Computed values

Sr3Ca7Pt4 (C2/m); r2SCAN; Fermi-level DOS projected onto Sr 4d orbitals (per eV per Sr atom): 0.51; Fermi-level DOS projected onto Ca 3d orbitals (per eV per Ca atom): 0.47; Fermi-level DOS projected onto Pt 5d orbitals (per eV per Pt atom): 0.12
KUSi2O7 (P4/mbm); r2SCAN+U; average net Bader charge per K atom: 0.90 e; average net Bader charge per U atom: 2.98 e; average net Bader charge per Si atom: 3.34 e; average net Bader charge per O atom: -1.51 e
HgSn2As2 (R-3m); r2SCAN+rVV10; absorption cross section per unit volume of a small sphere in water from 400 to 700 nm: 8.8 μm²/μm³; absorption cross section per unit volume of a small sphere in water from 700 to 1350 nm: 7.7 μm²/μm³
Ca2Ag7Al3 (P2/m); r2SCAN; density of electronic states at ε_F: 0.41 per eV per atom